Simulation summary

DFT (r2SCAN) run on tetragonal NiAu2In (P4/mmm, #123), substitutional platinum impurity at the gold site (PtAu), on 1 of 16 sublattice sites finished: average DOS within approximately ±0.4 eV of the Fermi level = 0.440 states/eV per atom
DFT (r2SCAN) run on tetragonal Ru2Ni3PtAl6 (P4/mmm, #123), substitutional germanium impurity at the aluminum site (GeAl) (site 1 of 3), Ge doping level: 16.7% finished: average DOS within approximately ±0.4 eV of the Fermi level = 0.399 states/eV per atom
OFR2 run on rhombohedral Al8C3N4 (R-3m, #166), substitutional oxygen impurity at the nitrogen site (ON) (site 2 of 2), on 1 of 12 sublattice sites finished: average DOS within approximately ±0.4 eV of the Fermi level = 0.096 states/eV per atom
hybrid DFT (HSE06) run on orthorhombic Sc3SeS2 (Immm, #71) finished: average DOS within approximately ±0.4 eV of the Fermi level = 0.440 states/eV per atom
hybrid DFT (HSE06) run on cubic Co4InSe8 (F-43m, #216), neutral selenium vacancy defect (VSe) (4-fold site), 26-atom supercell finished: average DOS within approximately ±0.4 eV of the Fermi level = 0.322 states/eV per atom
BEEF-vdW run on monoclinic HfTa2TiO8 (Cm, #8), substitutional phosphorus impurity at the oxygen site (PO) (site 4 of 8), on 1 of 24 sublattice sites finished: average DOS within approximately ±0.4 eV of the Fermi level = 0.269 states/eV per atom
HISS run on trigonal CaPt3B (P-31m, #162), neutral boron self-interstitial (B_i), 30-atom supercell finished: average DOS within approximately ±0.4 eV of the Fermi level = 0.250 states/eV per atom
DFT (PBEsol) run on MgMn2Rh3 (P4/mmm), neutral Rh-on-Mn antisite, 24-atom cell finished: average DOS within approximately ±0.4 eV of the Fermi level = 0.908 states/eV per atom, near-E_F spin polarization = 44.88 %, maximum local spin moment = 3.331 μB